crystal	space group	system	functional	remark	energy of substitution [eV]
ordered SnSe1.5Te0.5	Pm	Al_Sn (next to 5 Se and 1 Te), 1 in every 8 substituted	r²SCAN+rVV10	-	-0.6
CuAu-ordered copper indium disulfide	P-4m2	Zn_In, 1 in every 8 substituted	r²SCAN	-	-0.1
TaCo4Ag	F-43m	Cu_Ag, 1 in every 4 substituted	HSE	doubtful: it includes the strain energy of another functional's geometry	-0.5
Sc5S6	C2/m	Y substituting for Sc (site 3 of 3), 1 in 15	PET-OMAD-S (machine-learned potential)	-	-0.1
L12 TaCo3	-	Mo_Ta, 1 in every 8 substituted	r²SCAN+rVV10	doubtful: it includes the strain energy of another functional's geometry	1.0
Hg6SSe2Te3	P1	Sb_Te (site 1 of 3), 1 in every 9 substituted	optB88-vdW	doubtful: it includes the strain energy of another functional's geometry	0.9
ZrSn4S6Se4	P3m1	Te substituting for S (site 4 of 6), 1 in 18	N12	doubtful: it includes the strain energy of another functional's geometry	0.5
MgCu5	F-43m	Pb_Mg, 1 in every 4 substituted	AM05	doubtful: it includes the strain energy of another functional's geometry	1.0
niobium(IV) sulfide (NbS2)	-	P_S in a sheet, 1 in every 24 substituted	r²SCAN+SOC	doubtful: it includes the strain energy of another functional's geometry	1.3
Zr2NiSi2	C2/m	Sb_Si (4-fold site), 1 in every 12 substituted	HSE	-	1.1
B11 TiAg	-	Y_Ti, 1 in every 16 substituted	PET-OMat-S (machine-learned potential)	-	0.7
ordered Ge0.125Si0.875	Pmma	Ga_Si (site 4 of 5), 1 in every 28 substituted	SCAN	doubtful: it includes the strain energy of another functional's geometry	0.8
ordered Hf0.5Zr0.375Ti0.125	Pmn21	Na_Zr (site 1 of 2), 1 in every 12 substituted	HSE	-	2.1
Ag3BiSe4	I-42m	Na_Ag (site 1 of 2), 1 in every 12 substituted	HSE	-	-1.5
Li4WO5	P-1	Pb substituting for Li (site 2 of 5), 1 in 16	HSE	doubtful: it includes the strain energy of another functional's geometry	5.9
NaTl3Cu4Te2O12	C2/m	Ag_Cu, 1 in every 8 substituted	GGA-PBEsol	not the ground state	1.2
CaScSe2	P4/mmm	Na_Ca, 1 in every 8 substituted	r²SCAN	-	0.9
chalcopyrite copper aluminum selenide	-	Li_Al, 1 in every 8 substituted	r²SCAN	-	0.8
V8Rh	I4/mmm	Hf_V (next to 8 V), 1 in every 24 substituted	GGA-PBEsol	-	0.9
Y2PdCu3Ga4	C222	Zn_Ga (site 3 of 3), 1 in every 12 substituted	r²SCAN+D3(BJ)-ATM+SOC	doubtful: it includes the strain energy of another functional's geometry	0.7
Sc2Si3	Fdd2	Zr_Sc, 1 in every 12 substituted	HSE	-	-0.2
ordered In0.5Ga0.5P	R-3m	Hg_In, 1 in every 8 substituted	LDA	doubtful: it includes the strain energy of another functional's geometry	0.5
ordered TiP0.5Sb0.5	P63/mmc	Sn_Sb, 1 in every 8 substituted	r²SCAN+SOC	-	0.8
Y2ScInN4	Pmm2	As_N (next to 3 In, 2 Sc and 1 Y), 1 in every 16 substituted	r²SCAN+SOC	doubtful: it includes the strain energy of another functional's geometry	2.5
Sn5Ge8C	Cm	In substituting for Sn (site 5 of 5), 1 in 15	AM05	doubtful: it includes the strain energy of another functional's geometry	0.3
LaAg2Al3	P6/mmm	Zr_La, 1 in every 9 substituted	HSE	doubtful	2.0
CaY3Pt8	P3m1	Ir_Pt (site 2 of 4), 1 in every 24 substituted	SevenNet-0 (machine-learned potential)	-	0.6
HfGe2	C2/c	Si substituting for Ge (8-fold site), 1 in 20	r²SCAN	-	-0.1
alpha-gallium mononitride	-	Sb_Ga, 1 in every 18 substituted	optB86b-vdW	doubtful: it includes the strain energy of another functional's geometry	4.4
La6CoZn2	P-62m	Cu_Zn, 1 in every 6 substituted	r²SCAN	-	0.5
Cs2CuAuCl6	I4/mmm	Se_Cl (next to 1 Au), 1 in every 18 substituted	HSE	-	1.9
Ag2CuPS4	I-4	Ge_P, 1 in every 4 substituted	LDA	doubtful: it includes the strain energy of another functional's geometry	0.0